Simulation summary

crystal, symmetry, case, functional, result
BrF2Na, P63/mmc, "ε_[0001] = -0.5%, uniaxial", r²SCAN, softest optical mode frequency at q = 0 (negative if unstable) -43.62 1/cm; mean electronic dielectric constant ε∞ 2.363; orientationally averaged refractive index in the long-wavelength limit 1.537
AsBGa3P3, Amm2, -, rev-vdW-DF2, formation energy from the elements -0.24 eV/atom